Calculated properties

Formula, Space group, Functional, Remark, Mean density of states in a window of roughly ±0.2 eV centred on E_F [states/eV per atom]
Ta2SrPbO6, "P4/mmm, #123", GGA-PBE, doubtful, 0.366